{"compound": "wurtzite gallium(III) nitride", "system": "beryllium–phosphorus complex (Be_{Ga}–P_{N}), charge 0, spin 1/2, about Cs symmetry, nucleus: Ga with 4 N at 1.97 to 1.98 Å, 3.14 Å from the atom with the most spin", "method": "HSE06", "remark": "the isotropic part lacks core polarization", "isotropic ⁶⁹Ga hyperfine coupling a [MHz]": -15.6, "axial ⁶⁹Ga hyperfine coupling b (A∥ = a + 2b) [MHz]": 1.02}